Simulation summary

(211) cubic Nb6PtAl surface [Pm-3]
functional: r2SCAN meta-GGA
WF: 3.99 eV

cubic Be4PoTe3 [P-43m], temperature: 300
functional: r2SCAN+rVV10
max. principal κL (300 K, BTE, r2SCAN): 41.70 W m-1 K-1
direction-averaged phonon thermal conductivity of the isotopically pure crystal at 300 K from the Boltzmann transport equation with r2SCAN: 57.49 W m-1 K-1
four-phonon scattering rate of heat-carrying phonons normalized to their total rate at 300 K (Boltzmann equation, r2SCAN functional): 8.7 %
phonon MFP at 50% of cumulative κL at 300 K from the Boltzmann transport equation with r2SCAN: 159.1 nm
lattice contribution to the thermal conductivity along a at 300 K (Boltzmann transport, r2SCAN functional): 41.70 W m-1 K-1
r2SCAN lattice thermal conductivity κL in the b direction at 300 K from the phonon Boltzmann equation: 41.70 W m-1 K-1

K2Pt2Ge [P-3m1]
functional: r2SCAN meta-GGA
bulk modulus B0: 18 GPa

Cr5O12 [P21/c]
functional: r2SCAN+U
magnetic moment: 0.00 μB per atom

orthorhombic CsAgCuNbTe4 [Ama2]
functional: r2SCAN meta-GGA
magnetic moment: 0.00 μB per atom

Ag3BiO3 [R3c]
functional: HSE06 hybrid DFT
theoretical bandgap energy: 2.73 eV

monoclinic La8Mg2P3S6 [P2/m]
functional: r2SCAN+rVV10
transparency bandwidth above the lowest plasmon energy: 0.00 eV
hyperbolic bandwidth: 0.00 eV
CIELAB chroma C*ab: 23
L* value: 42
colour coordinate a*: 16
b* color value (+ yellow, − blue): -16

TiNb3Zn [I4mm]
functional: r2SCAN meta-GGA
bulk modulus B0: 148 GPa